Calculated properties

[r2SCAN with half a core hole] low-density amorphous InGaZnO4 (5.53 g/cm³), O atom (neighbours Zn at 1.95 Å (which has 3 O), Zn at 1.95 Å (4 O), In at 2.08 Å (5 O); 3.38 Å from the defect) at an O vacancy (charge 0; the missing O was bonded to 1 In, 1 Ga and 2 Zn; nearest metals In at 1.9 Å, Zn at 2.0 Å, Zn at 2.2 Å, Ga at 2.3 Å and Zn at 3.6 Å) (remark: such values missed their lab check; a learned potential made the glass): shift of the onset of the O K-edge absorption (relative to the same atom without the defect) = -1.44 eV, shift of the centroid of the O K-edge absorption (relative to the same atom without the defect) = -0.24 eV